Calculated properties

Calculations on interstitial C diffusion in tetragonal Ta₄N₃ (I4/mmm) (pathway passes through substitutional C on the N site, with the N atom kicked out) with PBEsol on rescaled r²SCAN geometries (remark: not checked against measurements; a lower path may have been missed) yield a diffusion barrier in the (001) plane without zero-point correction of 4.41 eV and a ZPE-corrected (001) in-plane migration barrier (ZPE from r2SCAN) of 4.38 eV.
Calculations on Ar migration by the interstitial mechanism in TiAlN2 (I41/amd) (at rest Ar takes a site of N and pushes that atom out) with r2SCAN meta-GGA (remark: not checked against measurements; the small cell strains the interstitial, raising its energy; the small cell strains the saddle, raising its energy; by separate channels that join only at a higher energy) yield a diffusion barrier in the (001) plane without zero-point correction of 2.36 eV and a (001) in-plane migration barrier with zero-point correction of 2.35 eV.
With RPBE on rescaled r²SCAN geometries, we obtain for B migration by the interstitial mechanism in NbSi2 (P6222) (remark: not checked against measurements; by separate channels that join only at a higher energy) a diffusion barrier in the (001) plane without zero-point correction of 2.04 eV and a ZPE-corrected (001) in-plane migration barrier (ZPE from r2SCAN) of 2.01 eV.
With r²SCAN+rVV10 on rescaled r²SCAN geometries, we obtain for H migration by the interstitial mechanism in WSi2 (I4/mmm) (remark: not checked against measurements) a diffusion barrier in the (001) plane without zero-point correction of 0.32 eV and a ZPE-corrected (001) in-plane migration barrier (ZPE from r2SCAN) of 0.32 eV.